* TiNbSi2 (Cmmm), +2.4% biaxial strain in the (001) plane: PBE+SOC electronic density of states near the Fermi level (within about 0.2 eV) 0.513 states/eV per atom
* TaZrSi4 (F222), +1% uniaxial strain parallel to [001]: GGA-PBE electronic density of states near the Fermi level (within about 0.2 eV) 0.226 states/eV per atom, energy relative to the unstrained structure 1.640 meV atom⁻¹, tension-positive uniaxial stress 3.367 GPa
* WVTaN3 (Amm2), -1.2% uniaxial strain parallel to [001]: DFT-LDA electronic density of states near the Fermi level (within about 0.2 eV) 0.403 states/eV per atom
* Cd3Ba3SiGe2 (R32), at the lattice parameters of Ba3Al3SiGe2: GGA-PBE electronic density of states near the Fermi level (within about 0.2 eV) 0.591 states/eV per atom
* AgAuB4C4 (P2/m): rSCAN electronic density of states near the Fermi level (within about 0.2 eV) 0.227 states/eV per atom
* ordered Ta0.5Nb0.5VSi2 (Pmmm), under an applied pressure of 12 GPa: GGA-PBEsol electronic density of states near the Fermi level (within about 0.2 eV) 0.613 states/eV per atom
* SnSi2CGe2 (I-4m2): GGA-PBEsol electronic density of states near the Fermi level (within about 0.2 eV) 0.321 states/eV per atom
* In3Cu7 (C2), +1% uniaxial strain parallel to [010]: PW91 electronic density of states near the Fermi level (within about 0.2 eV) 0.268 states/eV per atom
* Ru2WTi (P4/mmm): GGA-PBEsol electronic density of states near the Fermi level (within about 0.2 eV) 0.719 states/eV per atom, mean carrier speed at the Fermi energy 4.434 10⁵ m/s
* VBiSi2S2 (P4mm): GGA-PBEsol electronic density of states near the Fermi level (within about 0.2 eV) 0.544 states/eV per atom, spin polarisation of the electronic states near the Fermi level 41.09 %, highest spin moment of any atom 0.826 μ_B
* NbMo2N3 (Immm): GGA-PBE electronic density of states near the Fermi level (within about 0.2 eV) 0.615 states/eV per atom
* Zr2NbO6 (I4/mmm): SCAN electronic density of states near the Fermi level (within about 0.2 eV) 0.522 states/eV per atom
* AlTi2N MAX phase, biaxially strained by -1.6% in the (0001) plane: PW91 electronic density of states near the Fermi level (within about 0.2 eV) 0.467 states/eV per atom
* B2 RuTa: AM05 electronic density of states near the Fermi level (within about 0.2 eV) 1.459 states/eV per atom, mean carrier speed at the Fermi energy 3.367 10⁵ m/s
* ZrTiN2 (P4/mmm): optB88-vdW electronic density of states near the Fermi level (within about 0.2 eV) 0.438 states/eV per atom, mean carrier speed at the Fermi energy 6.944 10⁵ m/s, G_Hill 162.6 GPa, polycrystalline Young's modulus (Hill) 402.7 GPa, C11 463.0 GPa, C12 189.1 GPa
* MoW2N3 (Amm2), biaxially strained by -3% in the (010) plane: GGA-PBE electronic density of states near the Fermi level (within about 0.2 eV) 0.507 states/eV per atom, mean biaxial stress (tension positive) -24.58 GPa